rev-vdW-DF2 predicts that the reaction Ru(tmm)(CO)3* + O* → Ru(CH2C(CH)CH2)(CO)3* + OH* on Ru(0001) (tmm: trimethylenemethane) (remark: this method puts whole depositions too far uphill; a ligand is bound by another atom than usual) has a reaction energy (each species adsorbed separately) of -0.19 eV.

optB88-vdW//rev-vdW-DF2 predicts that the CCHCHCHCCC + O → CCCHCHCCC + OH reaction with all species adsorbed on Mo(110) (remark: not checked against measurements) has a reaction energy (each species adsorbed separately) of 0.63 eV.